At the r2SCAN+rVV10 level, an F atom (bonded to S; 2.4 Å above the adsorbate-free surface's top heavy atom; one of 2 alike) of intact adsorbed SF4 on HfO₂(1̄11) (monoclinic, hydroxylated, 2.3 terminal OH nm⁻² + 2.3 bridging OH nm⁻²) (surface concentration Γ = 0.76 nm⁻²) (remark: partly dissociated, with a bond stretched by over 18%; at best metastable, as a reacted form is lower) shows a fluorine–sulfur bond length of 1.60 Å.